compound & space group & case & functional & remark & result \\
\hline
α-oxygen (O) & - & pressure: 1.5 GPa & sX-LDA & without LO-TO splitting & ω$_{max}$(Γ) 1831 1/cm \\
tetragonal ZrTi$_2$PtO & I4/mcm & - & DFT-r2SCAN & - & atomic volume 15 Å^3/atom \\
tetragonal Co$_4$NiPtGa$_6$ & I4/mmm & pressure: 5 GPa & DFT-PBEsol & - & electronic density of states near the Fermi level (within about 0.4 eV) 0.423 states/eV per atom \\
rhombohedral HgCd$_4$SSe$_4$ & R3m & - & DFT-PBEsol & - & atomic volume 28 Å^3/atom \\
tetragonal BaMg$_2$PtAu & I4mm & - & DFT-HSE06 & without LO-TO splitting & ω$_{max}$(Γ) 262 1/cm \\
rhombohedral Cd$_2$Zn$_3$S$_2$Se$_3$ & R3m & (11$\bar{2}$0) biaxial strain, ε = +1% & DFT-PBEsol & without LO-TO splitting & ω$_{max}$(Γ) 316 1/cm \\
hexagonal Rh$_4$CuAl$_5$ & P$\bar{6}$m2 & - & vdW-DF-C09 & - & computed VBM–CBM gap 0.0 eV \\
tetragonal LiCa$_2$NS & P4/mmm & - & DFT-r2SCAN & doubtful & hole effective mass m$_h$* harmonically averaged over directions 0.512 m_e \\